Computed values

N guest atom in an interstitial hole of the asymmetric 70° (10 $\bar{6}$ $\bar{4}$ 1)/(8 $\bar{6}$ $\bar{2}$ $\bar{9}$) grain boundary of A3 (hcp) Ru, site ranked 2 of 130 from the most stable by a learned potential, 0.99 solute atoms per nm² / r²SCAN / smallest distance between an nitrogen atom and any ruthenium atom 1.96 angstrom / QTAIM (Bader) atomic charge of the N solute -1.04 e / Voronoi atomic volume at the nitrogen solute 10.3 Å3